First-principles data

According to PBEsol ΔSCF on r2SCAN+rVV10 geometries, a surface O atom (bonded to Si, and to Hf of the adsorbate; accepting an H bond from O; 0.6 Å below the adsorbate-free surface's top heavy atom; one of 2 alike) beside the adsorbed product of the step O-H* + O-Hf(C5H5)(NMe2)2* → (O)2Hf(C5H5)(NMe2)* + HNMe2 (earlier: HfCp(NMe2)3 binds at O-H and loses NMe2 as HNMe2) on amorphous SiO2 with 4.1 OH per nm² (coverage 0.69 per nm²) (remark: its lab check passed, but had no case like this; one small patch, and a learned potential made the glass; the surface is metastable, as it has a lower form; the product may have lower forms) has a core-level O 1s binding energy (from the vacuum level of the adsorbate-free surface, calibrated to one measured line) of 537.26 eV and a core-level O 1s binding-energy shift (relative to the substrate's own line) of -0.91 eV.